Calculated properties

HSE06@PBE gives the β-AlGaO3 (100) surface (film 5.9 angstroms in thickness) an ionisation energy of 8.55 eV.

PET-OMat-S (machine-learned potential) gives a neutral Si-on-Pd antisite in GdRuPdSi2 (space group I-4m2) (25-atom cell, from the pure elements) a formation energy E_f of 1.83 eV.